Computed values

| compound | system | method | remark | theoretical mean energy of the third-lowest impurity band in the gap (above the valence band edge) [eV] | theoretical bottom of the third-lowest impurity band in the gap (above the valence band edge) [eV] | theoretical top of the third-lowest impurity band in the gap (above the valence band edge) [eV] | filling of the third-lowest impurity band in the gap [%] | share on Ti of the third-lowest impurity band in the gap [%] | share on Ti's neighbors of the third-lowest impurity band in the gap [%] |
|---|---|---|---|---|---|---|---|---|---|
| 4H-SiC (P63mc) with a substitutional Ti concentration of 1.3×10²¹/cm³ (2.78% of C lattice sites) | periodic neutral impurity centers of C_1h symmetry, pseudo-cubic site with a first shell of 4 Si, pristine r2SCAN lattice vectors, non-SOC calculation | TASK on r2SCAN geometries | not checked against measurements | 2.05 | 1.84 | 2.16 | 100 | 48 | 23 |